DFT results

Task: estimate the PBEsol ΔSCF on r2SCAN+rVV10 geometries result for a Br atom (bonded to 3 Ru of the surface; one of 2 alike) of reacted SiBr4 (split into Br2Si (on O and Ru) and 2 × Br (on Ru)) on O(2×2)/Ru(0001) surface with hcp-site O at 1/4 ML coverage (coverage 0.99 per nm²) (remark: not checked against measurements; other products may be lower).
Answer: core-level Br 3d5/2 binding-energy shift (relative to Br bonded to Si in gaseous SiBr4, after adding the adsorbate-free surface's work function) -2.15 eV

Task: estimate the r2SCAN+rVV10 result for a C atom (in a molecule with no bond to the surface; bonded to 2 H and 2 C; one of 2 alike) of intact adsorbed BuPO3H2 on SiO2 (amorphous, 4.1 surface OH per nm²) (coverage 0.69 per nm²) (remark: one small patch, and a learned potential made the glass; the surface is metastable, as it has a lower form).
Answer: shortest bond length C-H 1.09 Å, longest bond length C-H 1.10 Å, bond length C-C 1.52 Å and height above the adsorbate-free surface's top heavy atom 0.0 Å

Task: estimate the r²SCAN result for the 11 non-hydroxyl O atoms (those within 4 Å of the defect) at interstitial H (charge -1; as a hydroxyl; nearest metals Zn at 2.1 Å, Ga at 2.3 Å, Ga at 2.5 Å, In at 2.9 Å and In at 3.2 Å) in non-crystalline InGaZnO4 formed by cooling at 270 kelvin per picosecond (remark: not checked against measurements; a learned potential made the glass; metals trap two of the electrons, and in HSE06 such forms are almost never as stable as charge +1; includes a lasting rearrangement of the glass; without the cell's charged background, about 0.2 eV higher per unit of positive charge).
Answer: mean initial-state O 1s binding-energy shift (relative to the same atoms without the defect) -0.31 eV